Calculated properties

At the transition-state theory on r2SCAN-D4//ωB97M-V level, the gas-phase reaction RhCl(PF3)2 + H2 → RhH(PF3)2 + HCl (remark: not checked against measurements; the saddle lies below the separated products; oxidative addition wasn't searched) shows a log10 of the rate per molecule in s⁻¹ under 100 Pa of the co-reactant (200 °C) of -2.7, a log10 of the rate per molecule in s⁻¹ under 100 Pa of the co-reactant (300 °C) of -0.7 and a log10 of the rate per molecule in s⁻¹ under 100 Pa of the co-reactant (400 °C) of 0.6.
At the transition-state theory on CCSD(T)//PBE0-D3(BJ) level, the gas-phase reaction AlMeCl2 + HF → AlFCl2 + CH4 (remark: not checked against measurements; the reactants first form a complex; the barrier from the reactants' complex may be much higher) shows a log10 of the rate per molecule in s⁻¹ under 100 Pa of the co-reactant (200 °C) of 3.4, a log10 of the rate per molecule in s⁻¹ under 100 Pa of the co-reactant (300 °C) of 3.2 and a log10 of the rate per molecule in s⁻¹ under 100 Pa of the co-reactant (400 °C) of 3.1.
At the transition-state theory on ωB97M(2)//PBE0-D3(BJ) level, the gas-phase reaction InMe3 + HF → InMe2F + CH4 (remark: not checked against measurements; the barrier from the reactants' complex may be much higher) shows a log10 of the rate per molecule in s⁻¹ under 100 Pa of the co-reactant (200 °C) of 2.3, a log10 of the rate per molecule in s⁻¹ under 100 Pa of the co-reactant (300 °C) of 2.4 and a log10 of the rate per molecule in s⁻¹ under 100 Pa of the co-reactant (400 °C) of 2.5.